r2SCAN predicts that PbCu3V2O8Cl2 (Ibam) has an electron DOS effective mass of 5.4 m_0, a CB effective density of states at 300 K of 3.2e+20 cm⁻³, an energy separation to the next conduction band of the same spin of 0.01 eV, a hole effective mass m_p* of 1.6 m_0, a m_dh* of 2.0 m_0 and an effective density of states for holes at T = 300 K of 6.9e+19 cm⁻³. r2SCAN predicts that Li2Pb3S6U (C2/m) has an electron DOS effective mass of 10 m_0, a CB effective density of states at 300 K of 8e+20 cm⁻³, an energy separation to the next conduction band of the same spin of 0.01 eV, a hole effective mass m_p* of 7.1 m_0, a m_dh* of 4.1 m_0 and an effective density of states for holes at T = 300 K of 2.1e+20 cm⁻³. r2SCAN+U gives LiGdMnO3 (Cmcm) an electron DOS effective mass of 0.83 m_0, a CB effective density of states at 300 K of 1.9e+19 cm⁻³, an energy separation to the next conduction band of the same spin of 2.79 eV, an energy of the opposite-spin conduction band minimum above the CBM of 0.93 eV, a hole effective mass m_p* of 1.5 m_0 and a m_dh* of 2.4 m_0. r2SCAN+rVV10 predicts that C6H4BaN2O5 (P-1) has an electron DOS effective mass of 8.2 m_0, a CB effective density of states at 300 K of 5.9e+20 cm⁻³, a CB1–CB2 separation of 0.02 eV, a hole effective mass m_p* of 4.7 m_0, a m_dh* of 9.0 m_0 and an effective density of states for holes at T = 300 K of 6.8e+20 cm⁻³. r2SCAN+rVV10 predicts that Br3ClGe2 (C2/m) has an electron DOS effective mass of 0.58 m_0, a CB effective density of states at 300 K of 1.1e+19 cm⁻³, a CB1–CB2 separation of 0.41 eV, a hole effective mass m_p* of 1.5 m_0, a m_dh* of 2.2 m_0 and an effective density of states for holes at T = 300 K of 8e+19 cm⁻³. r2SCAN gives AgCuHgS4Si (I-4) an electron DOS effective mass of 0.18 m_0, a CB effective density of states at 300 K of 2e+18 cm⁻³, a CB1–CB2 separation of 1.95 eV, a hole effective mass m_p* of 1.2 m_0, a m_dh* of 2.4 m_0 and an effective density of states for holes at T = 300 K of 9.5e+19 cm⁻³. r2SCAN+rVV10 gives GeS2 (P42/nmc) an electron DOS effective mass of 0.25 m_0, a CB effective density of states at 300 K of 3.1e+18 cm⁻³, a CB1–CB2 separation of 0.57 eV, a hole effective mass m_p* of 1.1 m_0, a m_dh* of 6.5 m_0 and an effective density of states for holes at T = 300 K of 4.1e+20 cm⁻³. r2SCAN+rVV10 predicts that La3S6Y (R-3) has an electron DOS effective mass of 6.2 m_0, a CB effective density of states at 300 K of 3.9e+20 cm⁻³, a CB1–CB2 separation of 0.00 eV, a hole effective mass m_p* of 2.2 m_0, a m_dh* of 3.5 m_0 and an effective density of states for holes at T = 300 K of 1.6e+20 cm⁻³.